First-principles data

DFT-HSE06 gives palladium substitution for cobalt at the CoSi<sub>2</sub>(001)/Si<sub>0.5</sub>Ge<sub>0.5</sub>(001) interface (1.62×10¹⁴ per cm²) (remark: an idealized interface; the same calculation in r2SCAN failed its lab check) an electron Schottky barrier height shift, doped minus undoped of -0.16 eV.
DFT-r2SCAN predicts that Be impurity on the Ga site at the Pt(311)/GaN(10-10) interface (2.02×10¹⁴ per cm²) (remark: an idealized interface; this method failed its lab check on Si and Ge) has an electron Schottky barrier height shift, doped minus undoped of 0.02 eV.
DFT-r2SCAN gives As occupying the Si site at the junction of C49 TiSi<sub>2</sub>(010) with Si(001) (0.84×10¹⁴ per cm²) (remark: an idealized interface; this method failed its lab check) an electron Schottky barrier height shift, doped minus undoped of 0.05 eV.
DFT-r2SCAN gives As_Si substitutional impurity at the NiSi(001)∥Si(001) interface (1.12×10¹⁴ per cm²) (remark: an idealized interface; this method failed its lab check) an electron Schottky barrier height shift, doped minus undoped of -0.12 eV.
DFT-r2SCAN predicts that PtSi(110)/Si<sub>0.5</sub>Ge<sub>0.5</sub>(111) interface with As substituted for Ge or Si (1.25×10¹⁴ per cm²) (remark: a nearly equal site gives another shift; the Fermi level reaches a band edge; a lone dopant may differ; an idealized interface; this method failed its lab check) has an electron Schottky barrier height shift, doped minus undoped of -0.01 eV.
DFT-HSE06 predicts that O as an interstitial at the interface of WSi2(110) on Si(111) (1.95×10¹⁴ per cm²) (remark: another sort of site lies lower; an idealized interface; the same calculation in r2SCAN failed its lab check) has an electron Schottky barrier height shift, doped minus undoped of -0.26 eV.
DFT-r2SCAN predicts that B in place of Si at the interface of Mo(110) on 4H-SiC(0001) (0.61×10¹⁴ per cm²) (remark: an idealized interface; this method failed its lab check on Si and Ge) has an electron Schottky barrier height shift, doped minus undoped of -0.06 eV.
DFT-r2SCAN predicts that Bi in place of Si at the interface of NiSi(001) on Si(001) (1.12×10¹⁴ per cm²) (remark: a lone dopant may differ; an idealized interface; this method failed its lab check) has an electron Schottky barrier height shift, doped minus undoped of -0.10 eV.
DFT-r2SCAN gives NiSi(100)/Si(111) interface with B substituted for Si (0.65×10¹⁴ per cm²) (remark: a nearly equal site gives another shift; an idealized interface; this method failed its lab check) an electron Schottky barrier height shift, doped minus undoped of 0.18 eV.
DFT-HSE06 gives As_Ge substitutional impurity at the NiGe(001)∥Ge(001) interface (1.03×10¹⁴ per cm²) (remark: the Fermi level reaches a band edge; a coarse k-mesh; an idealized interface; the same calculation in r2SCAN failed its lab check) an electron Schottky barrier height shift, doped minus undoped of -0.09 eV.
DFT-HSE06 predicts that zinc substitution for gallium at the ZrB<sub>2</sub>(0001)/GaN(0001) interface (2.85×10¹⁴ per cm²) (remark: a lone dopant may differ; an idealized interface; the same calculation in r2SCAN failed its lab check on Si and Ge) has an electron Schottky barrier height shift, doped minus undoped of 0.09 eV.
DFT-HSE06 gives N in place of Si at the interface of C49-TiSi2(010) on Si(001) (1.69×10¹⁴ per cm²) (remark: another sort of site lies lower; an idealized interface; the same calculation in r2SCAN failed its lab check) an electron Schottky barrier height shift, doped minus undoped of 0.01 eV.
DFT-HSE06 predicts that P in place of Ge or Si at the interface of NiSi0.5Ge0.5(010) on Si0.5Ge0.5(001) (1.62×10¹⁴ per cm²) (remark: an idealized interface; the same calculation in r2SCAN failed its lab check) has an electron Schottky barrier height shift, doped minus undoped of -0.02 eV.
DFT-r2SCAN gives NiGe(010)/Ge(001) interface with Se substituted for Ge (1.55×10¹⁴ per cm²) (remark: the Fermi level reaches a band edge; an idealized interface; this method failed its lab check) an electron Schottky barrier height shift, doped minus undoped of 0.00 eV.
DFT-HSE06 gives Ti dopant on the interfacial Ni site of the NiGe(001)/Ge(001) contact (1.03×10¹⁴ per cm²) (remark: the Fermi level reaches a band edge; a coarse k-mesh; an idealized interface; the same calculation in r2SCAN failed its lab check) an electron Schottky barrier height shift, doped minus undoped of -0.05 eV.
DFT-r2SCAN predicts that NiSi(100)/Si(111) interface with S substituted for Si (1.3×10¹⁴ per cm²) (remark: an idealized interface; this method failed its lab check) has an electron Schottky barrier height shift, doped minus undoped of -0.02 eV.
DFT-r2SCAN gives B_Si at the CoSi<sub>2</sub>/Si(001) interface with 0.5 ML Co (1.69×10¹⁴ per cm²) (remark: another sort of site lies lower; the Fermi level reaches a band edge; an idealized interface; this method failed its lab check) an electron Schottky barrier height shift, doped minus undoped of 0.21 eV.
DFT-r2SCAN predicts that Ga in place of Si at the interface of TiSi(001) on Si(111) (0.49×10¹⁴ per cm²) (remark: an idealized interface; this method failed its lab check) has an electron Schottky barrier height shift, doped minus undoped of 0.10 eV.
DFT-r2SCAN predicts that C54-TiSi<sub>2</sub>(311)//Si(111) interface, Ge on Si site (1.3×10¹⁴ per cm²) (remark: an idealized interface; this method failed its lab check) has an electron Schottky barrier height shift, doped minus undoped of -0.01 eV.
DFT-r2SCAN predicts that Te in place of As at the interface of Ag(110) on GaAs(110) (0.73×10¹⁴ per cm²) (remark: an idealized interface; this method failed its lab check on Si and Ge) has an electron Schottky barrier height shift, doped minus undoped of -0.02 eV.
DFT-r2SCAN gives Co_Ni at the B-type NiSi<sub>2</sub>(111)/Si(111) interface (1.95×10¹⁴ per cm²) (remark: the Fermi level reaches a band edge; an idealized interface; this method failed its lab check) an electron Schottky barrier height shift, doped minus undoped of 0.05 eV.
DFT-r2SCAN gives interstitial F at the TiC(111)/4H-SiC(000-1) interface (0.76×10¹⁴ per cm²) (remark: an idealized interface; this method failed its lab check on Si and Ge) an electron Schottky barrier height shift, doped minus undoped of 0.18 eV.
DFT-r2SCAN gives N substituting for Si at the sevenfold-coordinated CoSi<sub>2</sub>(001)/Si(001) interface (1.69×10¹⁴ per cm²) (remark: another sort of site lies lower; a lone dopant may differ; an idealized interface; this method failed its lab check) an electron Schottky barrier height shift, doped minus undoped of -0.01 eV.
DFT-HSE06 gives Ti<sub>5</sub>Si<sub>3</sub>(10-11)/Si(001) interface with Al substituted for Si (1.69×10¹⁴ per cm²) (remark: another sort of site lies lower; a nearly equal site gives another shift; an idealized interface; the same calculation in r2SCAN failed its lab check) an electron Schottky barrier height shift, doped minus undoped of 0.47 eV.
DFT-r2SCAN predicts that C54-TiSi<sub>2</sub>(010)//Si(001) interface, Se on Si site (0.67×10¹⁴ per cm²) (remark: an idealized interface; this method failed its lab check) has an electron Schottky barrier height shift, doped minus undoped of 0.00 eV.
DFT-r2SCAN gives fluorine interstitial at the NiSi(212)/Si(001) interface (0.56×10¹⁴ per cm²) (remark: another sort of site lies lower; an idealized interface; this method failed its lab check) an electron Schottky barrier height shift, doped minus undoped of 0.01 eV.
DFT-r2SCAN gives Ir_Ni at the NiSi<sub>0.5</sub>Ge<sub>0.5</sub>(010)/Si<sub>0.5</sub>Ge<sub>0.5</sub>(001) interface (1.62×10¹⁴ per cm²) (remark: the Fermi level reaches a band edge; an idealized interface; this method failed its lab check) an electron Schottky barrier height shift, doped minus undoped of 0.02 eV.
DFT-r2SCAN gives H as an interstitial at the interface of TiC(111) on 4H-SiC(0001) (3.05×10¹⁴ per cm²) (remark: a nearly equal site gives another shift; a lone dopant may differ; an idealized interface; this method failed its lab check on Si and Ge) an electron Schottky barrier height shift, doped minus undoped of -0.06 eV.
DFT-HSE06 gives Be substituting for Ga or In at the TiN(001)/In<sub>0.5</sub>Ga<sub>0.5</sub>As(001) interface (1.44×10¹⁴ per cm²) (remark: the Fermi level reaches a band edge; includes band bending; a coarse k-mesh; an idealized interface; the same calculation in r2SCAN failed its lab check on Si and Ge) an electron Schottky barrier height shift, doped minus undoped of 0.98 eV.
DFT-HSE06 gives Ti in place of Ni at the interface of NiSi(001) on Si(001) (1.12×10¹⁴ per cm²) (remark: an idealized interface; the same calculation in r2SCAN failed its lab check) an electron Schottky barrier height shift, doped minus undoped of -0.08 eV.
DFT-r2SCAN predicts that C in place of N at the interface of HfN(111) on GaN(0001) (2.85×10¹⁴ per cm²) (remark: carriers limit the shift; a lone dopant may differ; an idealized interface; this method failed its lab check on Si and Ge) has an electron Schottky barrier height shift, doped minus undoped of 0.07 eV.
DFT-HSE06 predicts that Au(001)/InP(001) interface with S on the P site (1.43×10¹⁴ per cm²) (remark: a lone dopant may differ; an idealized interface; the same calculation in r2SCAN failed its lab check on Si and Ge) has an electron Schottky barrier height shift, doped minus undoped of -0.33 eV.